Computed values

Σ3 (55-7)/(-1-13)[1-10] ATGB in fcc Rh | GGA-PBEsol (remark: not checked against measurements) | work of separation per unit area 4.24 J/m²
Σ3 (331)/(5 5 11)[1-10] ATGB in fcc Ir | RPBE (remark: not checked against measurements) | work of separation per unit area 4.26 J/m²
Σ49 (853)[-111] symmetric tilt grain boundary in bcc W | r²SCAN (remark: not checked against measurements) | work of separation per unit area 5.12 J/m²
the fcc Cu(111) / 12 Cl atoms per nm² / fcc Cu(111) junction, listed from the bottom up, close-packed rows parallel, the two leads aligned | r²SCAN (remark: this method missed its lab check; an idealized interface; a small or negative work is unsure) | separation energy per unit area at the weakest plane 0.06 J/m²